Q: What does ωB97M-V//PBE0-D3(BJ) give for the gas-phase reaction Al(N(CH3)2)2(Me-amd) → AlH(N(CH3)2)(Me-amd) + CH3NCH2 (Me-amd: N,N'-dimethylacetamidinate) (remark: this method missed its lab check on main-group barriers)?
A: The enthalpy of activation at 298 K for a single step is 211.2 kJ/mol.

Q: What does ωB97M(2)//PBE0-D3(BJ) give for the gas-phase reaction TaH(OEt)4 → Ta(OEt)3 + EtOH (remark: not checked against measurements; the saddle lies below the separated products)?
A: The ΔH‡ (298 K), one step is 231.0 kJ/mol.

Q: What does ωB97M-V//PBE0-D3(BJ) give for the gas-phase reaction CaCp2 + H2O → CaCp(OH) + CpH (remark: not checked against measurements; the saddle lies below the separated products; the barrier from the reactants' complex may be much higher)?
A: The ΔH^‡ at 298 K for one step, referenced to isolated reactants is 24.7 kJ/mol, the one-step Gibbs activation energy at 298 K and 1 bar with respect to the free reactants is 64 kJ/mol, the one-step Gibbs activation energy at 500 K and 1 bar with respect to the free reactants is 92 kJ/mol and the one-step Gibbs activation energy at 700 K and 1 bar with respect to the free reactants is 119 kJ/mol.

Q: What does PW6B95-D3(BJ)//ωB97X-D3(BJ) give for the gas-phase insertion SiF4 + SiCl2 → SiCl2FSiF3 (remark: the same calculation in ωB97M-V missed its lab check on activation energies)?
A: The H(TS) − H(separated reactants) at 298 K on the singlet (S = 0) surface is 67.0 kJ/mol.

Q: What does r2SCAN-D4//ωB97X-D3(BJ) give for the gas-phase protolysis CoCp(CO)2 + CH3OH → Co(CH3O)(CO)2 + CpH (remark: the same calculation in ωB97M-V missed its lab check on activation energies; the saddle lies below the separated products)?
A: The H(TS) − H(separated reactants) at 298 K on the singlet (S = 0) surface is 135.1 kJ/mol.

Task: estimate the rev-vdW-DF2//PBE0-D3(BJ) result for the gas-phase reaction Al(CH3)2Cp → Al(CH3) + cyclo[CH(CH3)CHCHCHCH] (remark: the same calculation in ωB97M-V missed its lab check on main-group barriers).
Answer: enthalpy of activation at 298 K for a single step 279.9 kJ/mol

Q: What does CCSD(T)//ωB97X-D3(BJ) give for the gas-phase oxidative addition PtCl2(CO)2 + H2O → PtH(OH)Cl2(CO)2 (remark: the same calculation in ωB97M-V missed its lab check on activation energies; its basis overbinds saddles with such heavy atoms, so the barrier is probably too low)?
A: The H(TS) − H(separated reactants) at 298 K on the singlet (S = 0) surface is 261.3 kJ/mol.

Q: What does r2SCAN-D4//PBE0-D3(BJ) give for the gas-phase reaction Ge(OMe)4 + NH3 → Ge(NH2)(OMe)3 + MeOH (remark: not checked against measurements; the barrier from the reactants' complex may be much higher)?
A: The ΔH^‡ at 298 K for one step, referenced to isolated reactants is 53.7 kJ/mol.

Task: estimate the PBE0-D3(BJ) result for the gas-phase reaction SiH3(NSi2H6) + NH3 → SiH2(NH2)(NSi2H6) + H2 (NSi2H6: disilylamido) (remark: not checked against measurements; the barrier from the reactants' complex may be much higher).
Answer: ΔH^‡ at 298 K for one step, referenced to isolated reactants 122.9 kJ/mol and entropy change from separated reactants to the transition state of one step (298 K, 1 bar) -156 J/(mol K)

Task: estimate the ωB97M(2)//PBE0-D3(BJ) result for the gas-phase reaction TiI4 + H2S → TiI3(SH) + HI (remark: not checked against measurements; the barrier from the reactants' complex may be much higher).
Answer: ΔH^‡ at 298 K for one step, referenced to isolated reactants 98.3 kJ/mol

Task: estimate the CCSD(T)//ωB97X-D3(BJ) result for the gas-phase abstraction RuCl4 + H → RuCl3 + HCl (remark: the same calculation in ωB97M-V missed its lab check on activation energies; a ground state's spin is unsure; a far lower saddle may exist; its basis overbinds saddles with such heavy atoms, so the barrier is probably too low).
Answer: ΔH_act at 298 K (quartet PES, separated reactants as zero) -175.3 kJ/mol

Task: estimate the r2SCAN-D4//ωB97X-D3(BJ) result for the gas-phase reaction SiCl3(CH2CH2CH3) + SiH(OSiH3)3 → Si(OSiH3)3(SiCl2(CH2CH2CH3)) + HCl (second reactant: a molecular model of a hydride; surface modeled: silica) (remark: not checked against measurements).
Answer: H(TS) − H(separated reactants) at 298 K on the singlet (S = 0) surface 213.9 kJ/mol